Computed values

Q: What does RPBE//rev-vdW-DF2 give for the reaction Mo(CH2CHCH2)Cp(CO)2(g) + 8 NH3(g) → Mo(s) + 8 HCN(g) + 2 CO(g) + 13 H2(g) (remark: this method missed its lab check, putting depositions too far uphill)?
A: The electronic reaction energy is 17.33 eV, the reaction free energy with each gas at 1 bar (200 °C) is 5.17 eV, the reaction free energy with each gas at 1 bar (300 °C) is 3.28 eV and the reaction free energy with each gas at 1 bar (400 °C) is 1.36 eV.

Task: estimate the optB88-vdW//rev-vdW-DF2 result for the reaction Ru(CH2CHCHCH2)(PhEt)(g) + 2 (CH3)3CNH2(g) → Ru(s) + 9 C2H4(g) + 2 HCN(g) (PhEt: ethylbenzene) (remark: this method missed its lab check, putting depositions too far uphill).
Answer: electronic reaction energy 8.80 eV, reaction free energy with each gas at 1 bar (200 °C) 1.62 eV, reaction free energy with each gas at 1 bar (300 °C) 0.30 eV and reaction free energy with each gas at 1 bar (400 °C) -1.01 eV